First-principles data

| formula | space group | functional | remark | result |
|---|---|---|---|---|
| CoO(OH) | Fdd2 | r2SCAN+rVV10 | - | calculated direct gap E$_g$^dir 1.59 eV |
| Pb$_2$PdBr$_6$ | P2$_1$/c | HSE06 | - | calculated direct gap E$_g$^dir 2.16 eV |
| TaVH$_2$Se$_4$ | P-6m2 | HSE06 | - | calculated direct gap E$_g$^dir 2.35 eV |
| Na$_2$Sn(OH)$_6$ | R-3 | r2SCAN+rVV10 | - | calculated direct gap E$_g$^dir 4.38 eV |
| Na$_2$ReN$_3$ | Cmc2$_1$ | HSE06 | - | calculated direct gap E$_g$^dir 2.85 eV |
| CoMnO$_3$ | R3c | r2SCAN+U | - | calculated direct gap E$_g$^dir 0.61 eV |
| Sr2HfZrO6 | P21/c | HSE06 | - | calculated direct gap E$_g$^dir 5.60 eV |
| BeCO$_3$ | P3$_1$21 | PBE0 | - | calculated direct gap E$_g$^dir 9.04 eV; density 2.63 g cm⁻³; energy relative to competing phases 48 meV per atom |
| KYTe$_2$ | P6$_3$/mmc | HSE06 | - | calculated direct gap E$_g$^dir 2.83 eV |
| Gd$_5$O$_4$(SeO$_3$)$_2$Br$_3$ | C2/m | r²SCAN | - | calculated direct gap E$_g$^dir 4.00 eV |
| Ba$_2$Mn$_4$As$_2$Te$_3$ | I4/mmm | HSE06 | - | calculated direct gap E$_g$^dir 1.45 eV |
| α-NaFeO$_2$ | - | r2SCAN+U+rVV10 | - | calculated direct gap E$_g$^dir 2.06 eV |
| LuAcWO$_6$ | P6$_3$22 | HSE06 | - | calculated direct gap E$_g$^dir 4.66 eV |
| LiCrO$_2$ | Fd-3m | PBE+U | - | calculated direct gap E$_g$^dir 3.13 eV |
| Ba$_3$Ho$_4$O$_9$ | R3 | PBEsol | 4f levels left out | calculated direct gap E$_g$^dir 3.37 eV |
| MoO2Br2 | Cm | r2SCAN+rVV10 | - | calculated direct gap E$_g$^dir 1.75 eV |
| Bi2PtO2Br4 | Pnnm | HSE06 | - | calculated direct gap E$_g$^dir 2.29 eV |
| AgNiF$_3$ | Pmn2$_1$ | r2SCAN+U | - | calculated direct gap E$_g$^dir 2.14 eV |
| Li2WO4 | I-42d | HSE06 | - | calculated direct gap E$_g$^dir 6.65 eV; density 4.89 g cm⁻³; energy relative to competing phases 27 meV per atom |
| GdNiAs | F-43m | r²SCAN | - | calculated direct gap E$_g$^dir 1.23 eV |
| Tl3(SeO4)F | P-43m | HSE06 | - | calculated direct gap E$_g$^dir 4.21 eV; density 6.71 g cm⁻³; energy relative to competing phases 20 meV per atom |
| ZrPH | P-6m2 | HSE06 | - | calculated direct gap E$_g$^dir 0.11 eV |
| GaI$_3$ | R-3 | HSE06 | - | calculated direct gap E$_g$^dir 2.16 eV |
| NaLiCuSb | F-43m | HSE06 | - | calculated direct gap E$_g$^dir 1.28 eV |